We ran r2SCAN meta-GGA on the (11-20) surface plane of NiAuSnBi (space group P3m1, trigonal) (film 6.3 angstroms in thickness) and found that its ⟨d_NN⟩ is 2.595 angstrom, its film thickness measured between the outermost atomic centers is 4.622 angstrom and its shortest interatomic distance d_min is 2.506 angstrom.
When the (100) surface of SrScPt2Zn (space group I-4m2) (10.4 Å film) is calculated with r2SCAN meta-GGA, the ⟨d_NN⟩ is 2.716 angstrom, the film thickness measured between the outermost atomic centers is 8.410 angstrom and the shortest interatomic distance d_min is 2.532 angstrom.
When a (100) film of CaPdAuGa2 (about 8 Å thick (on the ordered crystal's own axes), with Cu for the outermost Au) is calculated with DFT (PBEsol), the ⟨d_NN⟩ is 2.581 angstrom, the out-of-plane distance between the outermost atoms is 6.437 angstrom and the distance from a substituted site to the nearest host atom in the film is 2.439 angstrom.
We ran r2SCAN meta-GGA on the (100) surface plane of Ru4NiSi5 (space group C2/m, monoclinic) (film 11.7 angstroms in thickness) and found that its ⟨d_NN⟩ is 2.363 angstrom, its film thickness measured between the outermost atomic centers is 10.39 angstrom and its shortest interatomic distance d_min is 2.294 angstrom.